Simulation summary

compound  system  functional  remark  result
clean W(110) surface  reaction C11H26NSi* → C8H17* + C3H9NSi* at a full inhibitor layer of (dimethylamino)dimethyl(octyl)silane (bound by SiMe2(nOct)(NMe2) → SiC11H26N* + CH3*; 1.3 per nm²), 1.48 nm² cell  transition-state theory on optB88-vdW//r2SCAN+rVV10  r2SCAN+rVV10 missed its lab check on layers' densities and losses; an unconfirmed saddle; faster ways of decomposing weren't searched; the product can fall back, so it assumes a further step that takes 1 s; the products may lie far above their lowest places; the saddle may be that of another motion; with estimated vibrations  log10 of the net rate per site in s⁻¹ at 150 °C, for this reaction in the absence of competing ones -0.3; log10 of the net rate per site in s⁻¹ at 250 °C, for this reaction in the absence of competing ones -0.3; log10 of the net rate per site in s⁻¹ at 350 °C, for this reaction in the absence of competing ones -0.2; log10 of the net rate per site in s⁻¹ at 450 °C, for this reaction in the absence of competing ones -0.2
amorphous SiO2 at an OH density of 4.1 per nm² on which Ru(cymene)(chd) has bound as O-Ru(cymene)(chd·H)* by taking H from a surface O-H*  reaction Ru(cymene)(chd·H)* + H2 → Ru(chd·H)(H2)* + cymene (with further changes of bonds), 1.45 nm² cell, gas at 10 Pa  transition-state theory on r2SCAN+rVV10  not checked against measurements; a lower path may exist; one patch of a glass that a learned potential made; other bonds change too; the precursor's own reaction is doubtful; the saddle covers only part of the step; the slab has a lower form; with estimated vibrations  log10 of the net rate per site in s⁻¹ at 150 °C, for this reaction in the absence of competing ones -10.1; log10 of the net rate per site in s⁻¹ at 250 °C, for this reaction in the absence of competing ones -7.3; log10 of the net rate per site in s⁻¹ at 350 °C, for this reaction in the absence of competing ones -5.4; log10 of the net rate per site in s⁻¹ at 450 °C, for this reaction in the absence of competing ones -4.0
amorphous HfO2 with 6.7 OH per nm²  reaction O-H* + HfCp(OMe)3 → O-Hf(C5H5)(OMe)2* + MeOH (HfCp(OMe)3 = (cyclopentadienyl)trimethoxohafnium) at a full inhibitor layer of aniline (bound by aniline + OH* → C6H6N* + H2O; 4.2 per nm²), less one molecule per cell,, 1.19 nm² cell, gas at 10 Pa  transition-state theory on ωB97M-V//r2SCAN+rVV10  not checked against measurements; from a constrained structure, not a true saddle; one patch of a glass that a learned potential made; the top may be a constrained point on the way into the layer; with estimated vibrations  log10 of the net rate per site in s⁻¹ at 150 °C, for this reaction in the absence of competing ones 2.1; log10 of the net rate per site in s⁻¹ at 250 °C, for this reaction in the absence of competing ones 1.2; log10 of the net rate per site in s⁻¹ at 350 °C, for this reaction in the absence of competing ones 0.7
clean Ru(0001) surface  reaction Hf(NMe2)4 → C8H23HfN4* + H* (by C-H scission; Hf(NMe2)4 = tetrakis(dimethylamido)hafnium) at a full inhibitor layer of butyltrihydroxysilane (bound by Si(nBu)(OH)3 → SiC4H11O3* + ½ H2; 5.1 per nm²), less one molecule per cell,, 1.57 nm² cell, gas at 10 Pa  transition-state theory on optB88-vdW//r2SCAN+rVV10  not checked against measurements; from a constrained structure, not a true saddle; the final products' energy is unknown; the reference layer relaxed to a lower form; with estimated vibrations  log10 of the net rate per site in s⁻¹ at 150 °C, for this reaction in the absence of competing ones -28.0; log10 of the net rate per site in s⁻¹ at 250 °C, for this reaction in the absence of competing ones -23.9; log10 of the net rate per site in s⁻¹ at 350 °C, for this reaction in the absence of competing ones -21.1